crystal & symmetry & system & theory & 365 nm extinction ratio as a wire-grid polarizer [dB] & transmission of the wire grid at 365 nm [%] \\
\hline
LaMn2P2 & I4/mmm & - & Meep, on r²SCAN & 26.8 & 65 \\
Ga2MnO4 & #227 & - & Meep, on r²SCAN+U with the gap of HSE06 & 0.4 & 95 \\
FeCo4Al & P3m1 & - & Meep, on r²SCAN & 29.3 & 68 \\
CdGdSn & #189 & - & Meep, on r²SCAN & 31.9 & 67 \\
PdSbSe & P213 & - & Meep, on r²SCAN & 30.7 & 67 \\
CaGe2Ru2 & #139 & - & Meep, on r²SCAN & 24.4 & 65 \\
O4Tl3 & #227 & - & Meep, on r²SCAN & 4.8 & 77 \\
BaPd5 & #191 & - & Meep, on r²SCAN & 21.9 & 65 \\
B2 ScCd & Pm-3m & - & Meep, on r²SCAN & 20.1 & 65 \\
MnNi7 & Fm-3m & - & Meep, on r²SCAN & 26.8 & 69 \\
COTi2 & #141 & - & Meep, on r²SCAN & 13.5 & 72 \\
FeNbTe3 & P21/m & - & Meep, on r²SCAN with the gap of HSE06 & 22.1 & 66 \\
rock salt LaSe & - & - & Meep, on r²SCAN & 2.8 & 82 \\
chalcopyrite GeSb2Zn & - & gap: own, wavelength: 365, period: 100, width: 30, height: 150 & Meep, on r²SCAN & 43.4 & 61 \\
Bi6NbO12 & #148 & - & Meep, on r²SCAN & 5.3 & 88 \\
Bi2CrTi4 & #140 & - & Meep, on r²SCAN & 38.4 & 64 \\
Ag2InTi & #225 & - & Meep, on r²SCAN & 35.5 & 65 \\
RhSc2Y & #62 & gap: HSE06, wavelength: 365, period: 100, width: 30, height: 150 & Meep, on PBEsol & 30.3 & 66 \\
Se3Th2 & #62 & - & Meep, on r²SCAN & 15.3 & 75 \\
Pd9Te4 & P21/c & - & Meep, on r²SCAN & 23.0 & 65 \\
HfAu & Pm-3m & gap: HSE06, wavelength: 365, period: 100, width: 30, height: 150 & Meep, on PBEsol & 18.9 & 67 \\
GeNdSc & #139 & - & Meep, on r²SCAN & 22.5 & 65 \\
Cu4GdIn & #216 & - & Meep, on r²SCAN & 24.8 & 67 \\
La5IrSe4 & I4/mmm & - & Meep, on r²SCAN & 14.4 & 71 \\
Pr4SeTe3 & #166 & - & Meep, on r²SCAN & 9.2 & 78 \\
Al2LaZn9 & #141 & gap: HSE06, wavelength: 365, period: 100, width: 30, height: 150 & Meep, on r²SCAN & 32.4 & 74 \\
Cr2MgSe4 & #227 & - & Meep, on r²SCAN with the gap of HSE06 & 19.6 & 70 \\
BaBiPd & #62 & - & Meep, on r²SCAN & 25.5 & 65 \\
rock salt NY & - & - & Meep, on r²SCAN with the gap of HSE06 & 11.3 & 76 \\
Ac5Ir2O12 & #12 & - & Meep, on r²SCAN with the gap of HSE06 & 4.4 & 82 \\
GdLiSn2 & #63 & - & Meep, on r²SCAN & 32.5 & 66 \\
α-MnMoO4 & - & - & Meep, on r²SCAN+U with the gap of HSE06 & 0.2 & 96 \\